Q: What does HSE06 hybrid DFT give for a (001) film of Co2Pt (about 11 Å thick, with Ni for the outermost Co)?
A: The work function is 4.65 eV.

Task: estimate the optB88-vdW result for the (0 0 1) face of cubic SrRhAs (space group P213, cubic) (film thickness 6.5 Å).
Answer: work function 3.45 eV